Computed values

* AlN(10-10) with coadsorbed NH₂ (one on each surface Al) and H (one on each surface N), etch step *Al + *NH + HF(g) + HF(g) → *Al-F + *NH-H + HF(g) (HF splitting its H-F bond over Al and NH, with a second HF as the proton's relay), 0.93 nm² supercell: r2SCAN+rVV10 (remark: other bonds change too; the saddle covers only a later part of the step; charges from the smooth valence density) Bader charge of the reacting Al atom at the transition state 2.43 e, Bader charge of the reacting N atom at the transition state -2.04 e
* otherwise clean AlAs(110), reaction Ga(CH3)2* → GaCH3* + CH3* (decomposition of an adsorbed fragment; the group's CH3 moves to a surface Al atom that is three or more bonds from its site, and its Ga atom bonds to a surface As atom that is two bonds from its site) at two bonded surface atoms (Al-CH3 and As-Ga(CH3)2), 1.36 nm² cell: r2SCAN+rVV10 Bader charge of the reacting Al atom at the transition state 2.16 e, Bader charge of the reacting As atom at the transition state -1.97 e, Bader charge of the reacting Ga atom at the transition state 0.97 e, Bader charge of the reacting C atom at the transition state -0.72 e
* six-coordinate site of α-AlF₃(01-12), ligand transfer F* + SiCl(CH3)3 → Cl* + SiF(CH3)3, which hands Cl to a top Al atom (originally bonded to 6 F), surface unit cell of 1.92 nm²: r2SCAN+rVV10 Bader charge of the reacting Al atom at the transition state 2.63 e, Bader charge of the reacting F atom at the transition state -0.89 e, Bader charge of the reacting Si atom at the transition state 2.88 e, Bader charge of the reacting Cl atom at the transition state -0.75 e
* bare Au(111), reaction AlMe3 → AlMe2* + Me* (dissociative adsorption), 1.16 nm² cell: r2SCAN+rVV10 Bader charge of the reacting Al atom at the transition state 2.25 e, Bader charge of the reacting C atom at the transition state -0.18 e
* hydroxyl-covered α-Al₂O₃(0001) surface bearing 15.3 bridging OH groups nm⁻², reaction (O)2Al(OiPr)* + H2O → (O)2Al(OH)* + iPrOH (co-reactant's ligand exchange; following O-H* + AlMe2(OiPr) → O-AlMe(OiPr)* + CH4 and then O-H* + O-AlMe(OiPr)* → (O)2Al(OiPr)* + CH4; the grafted Al is bonded to two O and one OH of the surface), surface cell area 1.37 nm²: r2SCAN+rVV10 Bader charge of the reacting Al atom at the transition state 2.59 e, Bader charge of the reacting H atom at the transition state 0.63 e